Simulation summary

A sheet of HfZrSe2Te2 (+1.5% biaxial strain in its plane) was studied in PBE, where its elastic strain energy equals 3.866 meV atom⁻¹ and its mean in-plane 2D stress (positive = tensile) equals 0.936 N/m.